Simulation summary

* La3ZnAl3Si2 [P-62m]: DFT-r2SCAN formation enthalpy -0.58 eV per atom
* Ag2 La1 Mg1 [P6_3/mmc, No. 194]: DFT-r2SCAN volume 24.0 Å^3/atom
* Nb3S4 [P-3m1], Sb substituting for Nb (site 1 of 2), 1 in 12: DFT (LDA) (remark: doubtful: it includes the strain energy of another functional's geometry) substitutional energy 4.45 eV
* Ag1 Au3 Bi4 Cs8 [C2/m, No. 12]: PBE0 (remark: doubtful: it includes the strain energy of another functional's geometry) mixing energy relative to Cs2AuBi and Cs2AgBi in the Cmcm structure 0.831 meV per atom
* A-type Pm2O3, neutral vacant oxygen site (Va_O) (4-fold site), 30-atom cell, O-rich: DFT-HSE06 (remark: doubtful: it includes the strain energy of another functional's geometry) formation enthalpy 6.64 eV
* Cd1 Zr1 [P4/nmm, No. 129], neutral cadmium-on-zirconium antisite (Cd_Zr), 36-atom cell, Cd-rich: r2SCAN+rVV10 formation enthalpy 0.04 eV
* MgMnAu2 [P4/mmm]: DFT-HSE06 calculated band gap 0.00 eV
* CsCl-type ScPd: optB88-vdW N(E) within ~0.4 eV of E_F 0.740 states/eV per atom
* Ca3 Rh1 Zn3 [P-1, No. 2], neutral vacant calcium site (Va_Ca) (7-fold site), 28-atom cell, from the pure elements: DFT-HSE06 (remark: doubtful: it includes the strain energy of another functional's geometry) formation enthalpy 0.68 eV
* (10-10)-oriented Au1 H2 Li1 surface [R-3m, No. 166], 9.1 Å film: DFT-PBEsol surface energy γ 0.62 J/m2
* (001)-oriented O1 S2 Y2 surface [P2_1/c, No. 14], 13.4 Å film: DFT-HSE06 electron affinity (EA) 3.14 eV
* SnSi3CGe3 [Pm], Bi substituting for Ge (site 3 of 6), 1 in 12: r2SCAN+SOC N(E) within ~0.4 eV of E_F 0.094 states/eV per atom
* Rb3NiF7 [P4/mbm], S substituting for F (6-fold site), 1 in 28: DFT-PBEsol (remark: doubtful: two programs disagree under PBEsol) highest spin moment of any atom 1.186 μB
* In1 Nb3 [P4/mmm, No. 123]: DFT-r2SCAN (remark: doubtful) Fermi velocity averaged over the Fermi surface 3.260 10⁵ m/s
* BaCa3Au2O4Cl2 [Pm]: DFT-HSE06 volume 20.7 Å^3/atom
* (10-11)-oriented Ag2 Pt1 surface [P-3m1, No. 164], 11.4 Å film: HISS N(E) within ~0.2 eV of E_F 0.271 states/eV per atom